DFT results

- cubic perovskite BaTiO<sub>3</sub>, (100) surface: r²SCAN surface energy 1.14 J/m²
- Li<sub>3</sub>Ag<sub>3</sub>Sn<sub>2</sub> (space group R3m, no. 160), (01-12) surface: r²SCAN surface energy 0.71 J/m²
- RbSH (space group P21/m), (100) surface: r2SCAN+rVV10 surface energy 0.24 J/m²
- GdVO<sub>4</sub> (space group I4<sub>1</sub>/amd, no. 141), (100) surface: r2SCAN+U surface energy 0.62 J/m²
- ScIn<sub>24</sub>Al<sub>7</sub>N<sub>32</sub> (space group P1, no. 1), (-111) surface: r²SCAN surface energy 1.51 J/m²
- Th5Tc3 (space group P63/mcm), (10-12) surface: PBEsol surface energy 1.22 J/m²
- Fe<sub>8</sub>Ni (space group C2/m, no. 12), (111) surface: r²SCAN surface energy 2.66 J/m²
- HgCd<sub>2</sub>S<sub>3</sub> (space group Cc, no. 9), (101) surface: r²SCAN surface energy 0.39 J/m²
- ZrTaNi<sub>6</sub> (space group Pmma, no. 51), (010) surface, no spin: r²SCAN surface energy 2.60 J/m²
- V6CoRh (space group Pm-3), (111) surface: r²SCAN surface energy 2.97 J/m²
- PdIn<sub>31</sub>Te<sub>16</sub>Se<sub>32</sub> (space group P1, no. 1), (11-1) surface: r2SCAN+rVV10 surface energy 0.42 J/m²
- OsGe2 (space group C2/m), (10-1) surface: r²SCAN surface energy 1.24 J/m²
- SrIr<sub>2</sub>Al<sub>9</sub> (space group I4<sub>1</sub>/amd, no. 141), (110) surface: r²SCAN surface energy 1.12 J/m²
- 1T-GeTe<sub>2</sub> (space group P-3m1, no. 164), (01-12) surface: r2SCAN+rVV10 surface energy 0.18 J/m²
- AgIn<sub>2</sub>I<sub>3</sub> (space group Pnma, no. 62), (102) surface: r2SCAN+rVV10 surface energy 0.21 J/m²
- ordered In<sub>0.75</sub>Al<sub>0.25</sub>N (space group Cm, no. 8), (31-3) surface: r2SCAN+rVV10 surface energy 1.77 J/m²
- Ta2CrRe (space group Fm-3m), (331) surface: r²SCAN surface energy 3.05 J/m²
- Ag<sub>4</sub>Sb<sub>2</sub>O<sub>5</sub> (space group Pnna, no. 52), (102) surface: r²SCAN surface energy 0.25 J/m²
- SrPd<sub>2</sub>Al<sub>9</sub> (space group I4<sub>1</sub>/amd, no. 141), (100) surface: r²SCAN surface energy 0.95 J/m²
- K<sub>2</sub>MnSe<sub>2</sub> (space group Ibam, no. 72), (100) surface: r²SCAN surface energy 0.31 J/m²
- ordered Mg<sub>0.2</sub>Hg<sub>0.8</sub>Te (space group P3m1, no. 156), (11-21) surface: r2SCAN+rVV10 surface energy 0.29 J/m²
- Al4ZrO8 (space group C2/m), (001) surface: r²SCAN surface energy 1.24 J/m²
- Y<sub>6</sub>Mg<sub>5</sub>Sn (space group Cmmm, no. 65), (130) surface: r²SCAN surface energy 1.09 J/m²
- LaTa<sub>3</sub>O<sub>9</sub> (space group Pnma, no. 62), (100) surface: r²SCAN surface energy 1.25 J/m²